Calculated properties

Task: estimate the r²SCAN + transition-state theory result for oxygen vacancy (V_O) in amorphous InGaZnO4 quenched at 3 K/ps (168-atom model no. 8) (remark: a learned potential made the glass; not checked against measurements; corrected for the glass's own relaxation).
Answer: log D (base 10, D in cm²/s) for the +2 charge state at 100 °C -23.5, log D (base 10, D in cm²/s) for the +2 charge state at 200 °C -18.9, log D (base 10, D in cm²/s) for the +2 charge state at 300 °C -15.9 and log D (base 10, D in cm²/s) for the +2 charge state at 400 °C -13.8

Task: estimate the PBEsol ΔSCF on r²SCAN geometries result for a hydrogen interstitial paired with a carbon atom occupying a silicon lattice site in low quartz (silicon dioxide) (charge -1, atom: O with 1 Si at 1.55 Å, 1.7 Å from the defect) (remark: such values missed their lab check).
Answer: binding-energy shift of the O 1s photoemission peak from its position in the defect-free material -4.43 eV

Task: estimate the LC-ωPBE-D3(BJ)/SMD//B3LYP-D4 result for the aqueous cleavage of the Si-Si bond of Si(SiH3)2(OH)-SiH3 (a cluster model of silicon) by OH⁻ with N(CH3)4⁺ (3 further explicit waters, etchant at 1 mol/L, its parts already together, associative path) (remark: this method missed its lab check).
Answer: overall free-energy barrier ΔG‡ (25 °C, largest climb from the reactants or any earlier minimum) 53.3 kJ mol⁻¹ and decadic logarithm of the Eyring–Polanyi rate per bond in s⁻¹ at 25 °C with the pre-formed etchant complex at 1 mol dm⁻³ 3.5

Task: estimate the LC-ωPBE-D3(BJ)/SMD//B3LYP-D4 result for the aqueous cleavage of the Si-Si bond of SiH2(OH)-Si(GeH3)3 (a cluster model of SiGe) by OH⁻ (3 further explicit waters, etchant at 1 mol/L, associative path) (remark: this method missed its lab check; in ωB97M-V/SMD it lies below a neighboring minimum, so is no barrier from that side).
Answer: free energy of the second transition state (Si–Si bond breaking) with respect to the isolated reactants at 25 °C 32.2 kJ mol⁻¹

Task: estimate the r2SCAN meta-GGA result for arsenic-doped 4H-SiC (P6_3mc) with [As_C] = 3.8×10²⁰ cm⁻³ (0.781% of that sublattice) (periodic array of neutral dopants, site beside 4 Si (hexagonal), at the undoped r2SCAN lattice, a competing form, moved to the site beside 4 Si (quasi-cubic), site symmetry 3m) (remark: not checked against measurements).
Answer: energy relative to the preferred configuration with 3m site symmetry 0.01 eV, average As nearest-neighbor distance 2.198 Å, shortest nearest-neighbour bond length at the arsenic atom 2.197 Å, longest As nearest-neighbor bond length 2.202 Å and off-centre displacement of arsenic 0.03 Å

Task: estimate the harmonic transition-state theory on optB88-vdW//rev-vdW-DF2 result for SiOH* dissociation to OH* + Si* at the (321) surface of molybdenum (remark: the same calculation in rev-vdW-DF2 missed its lab check on barriers).
Answer: log10 k_fwd (s⁻¹) at 200 °C 11.7, log10 k_fwd (s⁻¹) at 300 °C 11.9, log10 k_fwd (s⁻¹) at 400 °C 12.0 and log10 of the reverse rate constant in s⁻¹ at 300 °C, per site at unit coverages 3.2

Task: estimate the r²SCAN+rVV10 result for strontium-doped ZrO2, monoclinic P21/c polymorph, 3.12% cation-site substitution, 1.56% of O sites vacant as compensation (+1% biaxial strain relative to the polar phase's (111) plane, lowest-energy orientation for this phase, one Zr31SrO63 SQS cell).
Answer: calculated density 6.031 g/cm^3 and effective phonon frequency of the polar modes 334 cm-1

Task: estimate the one-shot HSE06 on r²SCAN+rVV10 orbitals and geometries result for a free-standing (100) film of 6 cation layers cut from θ (C2/m) Al2O3 (indexed on a 11.8 × 2.9 × 5.6 Å cell, 2×1 cell, with 1 H2O taken up on each face per 33 Å² cell) (remark: not checked against measurements; sensitive to the arrangement of H; the k-mesh can miss a band edge).
Answer: E_ea relative to the bulk conduction-band edge (mean of both sides) 0.04 eV

Q: What does ωB97M-V//r²SCAN+rVV10 with a CCSD(T) cluster correction give for the etch step (*Si)SiCl3 + HF(g) → *SiH + SiCl3F(g) (HF breaking the last Si-Si back bond) on Si(111) covered by 1 ML H (one per top Si atom) (1.15 nm² slab cell) (remark: not checked against measurements)?
A: The pre-reaction adsorption energy, negative for a bound state is -0.17 eV, the energy of the separated products relative to the separated reactants is -0.93 eV, the energy change from the separated reactants to the products as adsorbed, desorption not included is -1.11 eV and the reaction energy of the product desorption step is 0.18 eV.

Q: What does DD-RSH-CAM give for a bismuth atom occupying a hafnium lattice site in tetragonal hafnia?
A: The nearest-neighbour Bi–O distance, charge state +1 is 2.03 Å, the off-center displacement of Bi (charge state +1) is 0.01 Å, the nearest-neighbour Bi–O distance, charge state -1 is 2.29 Å and the off-center displacement of Bi (charge state -1) is 0.00 Å.

Task: estimate the PBEsol ΔSCF on r²SCAN geometries result for a Si atom (bonded to 4 O at 1.61 to 1.65 Å; 5.5 Å into the amorphous SiO2 from the electrode's outer plane) in a stack of metal-insulator-metal stack (amorphous SiO2, TaN(001) electrodes, O excess of 4.0 atoms/nm²) (remark: atoms' shifts narrowly missed their lab check; one small model of the interface; the oxide's binding energies are probably too high).
Answer: Si 2p XPS peak position in binding energy (E_F = 0, calibrated to one measured peak) 103.57 eV

Task: estimate the transition-state theory on r²SCAN+rVV10 result for the reaction Ru(EtCp)2 → C14H17Ru* + H* (by C-H scission; Ru(EtCp)2 = bis(ethylcyclopentadienyl)ruthenium) at a full inhibitor layer of 1-hexyne (bound by BuCCH → C6H9* + ½ H2; 6.3 per nm²) on clean ruthenium (0001) surface (1.57 nm² periodic slab, gas held at 10 Pa) (remark: not checked against measurements; a surface atom is drawn up, over an unknown barrier; from a constrained structure, not a true saddle; with estimated vibrations).
Answer: activation energy of the reaction from the adsorbed state, from the local Arrhenius slope at 250 °C 5.28 eV, log10(A / s⁻¹) for the reaction from the adsorbed state at 250 °C 12.8, log10(k/s⁻¹) from the adsorbed state at 250 °C -38.1 and log10 of the probability of reaction per gas-surface collision at 250 °C -51.7